Crystal & System & Functional & Remark & Result \\
\hline
thermal RuAl ALD on Al-terminated RuAl(100) with the β-diketonate precursor Ru(acac)3 pulsed before the co-reactant AlH(CH$_{3}$)$_{2}$ & doses: 10 Pa for 2 s then 100 Pa for 10 s, with 5 s purges, acac: acetylacetonate & a mean-field microkinetic model on rev-vdW-DF2 (worse than guessing on published processes) & this model missed its lab check; the model has no sink for the precursor's carbon, so any that stays limits growth; saturation is unsure, as dense layers rebuild the surface; growth, off the film's composition, with solid Al2O3 favoured; the co-reactant alone keeps depositing its own metal & net GPC (Al, 300 °C) 26 atoms/nm²; net GPC (Ru, 300 °C) 1.4 atoms/nm² \\
thermal ALD of Al3Sc on Al/Sc-terminated Al3Sc(111) from Sc(Me-amd)Cp2, then AlH(CH3)2 & doses: 10 Pa for 2 s then 100 Pa for 10 s, with 5 s purges, Me-amd: N,N'-dimethylacetamidinate & a mean-field microkinetic model on RPBE//rev-vdW-DF2 (worse than guessing on published processes) & this model missed its lab check; the model has no sink for the precursor's carbon, so any that stays limits growth; no growth of Al3Sc; that may be false, as this functional puts deposition too far uphill & net GPC (Al, 100 °C) 0.00 atoms/nm²; net GPC (Sc, 100 °C) 0.00 atoms/nm² \\
thermal ALD of CuAl2 on Al-terminated θ-CuAl2(001) from Cu(P(CH3)3)Cp, then AlI3, then H2 & doses: 10 Pa for 2 s then 100 Pa for 10 s then 100 Pa for 10 s, with 5 s purges & a mean-field microkinetic model on RPBE//rev-vdW-DF2 (worse than guessing on published processes) & this model missed its lab check; the precursor already loosens a ligand as it lands; the model has no sink for the precursor's carbon, so any that stays limits growth; saturation is unsure, as dense layers rebuild the surface; no growth of CuAl2; that may be false, as this functional puts deposition too far uphill & net GPC (Al, 100 °C) 0.00 atoms/nm²; net GPC (Cu, 100 °C) 0.00 atoms/nm² \\
thermal ALD of NiAl on Al/Ni-terminated NiAl(110) from Ni(PF3)4, then AlCl3, then H2 & doses: 10 Pa for 2 s then 100 Pa for 10 s then 100 Pa for 10 s, with 5 s purges & a mean-field microkinetic model on r²SCAN+rVV10//rev-vdW-DF2 (worse than guessing on published processes) & this model missed its lab check; no growth of NiAl; that may be false, as this functional puts deposition too far uphill & net GPC (Al, 100 °C) 0.00 atoms/nm²; net GPC (Ni, 100 °C) 0.00 atoms/nm²; net GPC (Al, 200 °C) 0.00 atoms/nm²; net GPC (Ni, 200 °C) 0.00 atoms/nm²; net GPC (Al, 300 °C) 0.00 atoms/nm²; net GPC (Ni, 300 °C) 0.00 atoms/nm² \\
thermal ALD of TiAl on Al-terminated γ-TiAl(110) from Ti(N(CH3)2)3Cp, then AlI3, then H2 & doses: 10 Pa for 2 s then 100 Pa for 10 s then 100 Pa for 10 s, with 5 s purges & a mean-field microkinetic model on r²SCAN+rVV10//rev-vdW-DF2 (worse than guessing on published processes) & this model missed its lab check; the model has no sink for the precursor's carbon, so any that stays limits growth; saturation is unsure, as dense layers rebuild the surface; the slab's lower magnetic state isn't used; no growth of TiAl, with solid TiC favoured; that may be false, as this functional puts deposition too far uphill & net GPC (Al, 100 °C) 0.00 atoms/nm²; net GPC (Ti, 100 °C) 0.00 atoms/nm² \\
thermal ALD of RhAl on Al/Rh-terminated RhAl(110) using RhF$_{6}$ and then Al(CH$_{3}$)$_{3}$ & doses: 10 Pa for 2 s then 100 Pa for 10 s, with 5 s purges & a mean-field microkinetic model on r²SCAN+rVV10//rev-vdW-DF2 (worse than guessing on published processes) & this model missed its lab check; saturation is unsure, as dense layers rebuild the surface; no growth of RhAl, with solid C favoured; that may be false, as this functional puts deposition too far uphill; not yet steady & net GPC (Al, 100 °C) 0.00 atoms/nm²; net GPC (Rh, 100 °C) 0.13 atoms/nm² \\
Al$_{3}$Ta thermal ALD with alternating Ta(CH$_{3}$)$_{3}$Cl$_{2}$ and Al(CH$_{3}$)$_{3}$ pulses, Ta(CH$_{3}$)$_{3}$Cl$_{2}$ first, on Al-terminated Al$_{3}$Ta(110) & doses: 10 Pa for 2 s then 100 Pa for 10 s, with 5 s purges & a mean-field microkinetic model on rev-vdW-DF2 (worse than guessing on published processes) & this model missed its lab check; growth from the precursor alone may be false; the model has no sink for the precursor's carbon, so any that stays limits growth; saturation is unsure, as dense layers rebuild the surface; no growth of Al3Ta, with solid TaC favoured; that may be false, as this functional puts deposition too far uphill & net GPC (Al, 100 °C) 0.00 atoms/nm²; net GPC (Ta, 100 °C) 0.00 atoms/nm² \\
thermal ALD of CoAl on Al/Co-terminated CoAl(110) from Co(iPr-amd)2, then Al(C2H5)3 & doses: 10 Pa for 2 s then 100 Pa for 10 s, with 5 s purges, iPr-amd: N,N'-diisopropylacetamidinate & a mean-field microkinetic model on optB88-vdW//rev-vdW-DF2 (worse than guessing on published processes) & this model missed its lab check; the precursor already loosens a ligand as it lands; the model has no sink for the precursor's carbon, so any that stays limits growth; no growth of CoAl, with solid C favoured; that may be false, as this functional puts deposition too far uphill & net GPC (Al, 100 °C) 0.00 atoms/nm²; net GPC (Co, 100 °C) 0.00 atoms/nm² \\
thermal ALD of IrAl on Al/Ir-terminated IrAl(110) from IrH(PF3)4, then AlCl3, then H2 & doses: 10 Pa for 2 s then 100 Pa for 10 s then 100 Pa for 10 s, with 5 s purges & a mean-field microkinetic model on rev-vdW-DF2 (worse than guessing on published processes) & this model missed its lab check; growth from the precursor alone may be false; no growth of IrAl; that may be false, as this functional puts deposition too far uphill; not yet steady & net GPC (Al, 200 °C) 0.022 atoms/nm²; net GPC (Ir, 200 °C) 0.00 atoms/nm² \\
Al$_{3}$Ti grown by thermal ALD on Al-terminated Al$_{3}$Ti(110) with sequential pulses of Ti(C$_{6}$H$_{6}$)$_{2}$ and then Al(CH$_{3}$CH(CH$_{2}$)CH$_{3}$)3 & doses: 10 Pa for 2 s then 100 Pa for 10 s, with 5 s purges & a mean-field microkinetic model on r²SCAN+rVV10//rev-vdW-DF2 (worse than guessing on published processes) & this model missed its lab check; the model has no sink for the precursor's carbon, so any that stays limits growth; the cycles deposit an excess of the co-reactant's metal, with solid C favoured; the co-reactant alone keeps depositing its own metal & net GPC (Al, 200 °C) 5.9 atoms/nm²; net GPC (Ti, 200 °C) 0.00 atoms/nm²; net GPC (Al, 300 °C) 28 atoms/nm²; net GPC (Ti, 300 °C) 0.00 atoms/nm²; net GPC (Al, 400 °C) 30 atoms/nm²; net GPC (Ti, 400 °C) 0.00 atoms/nm² \\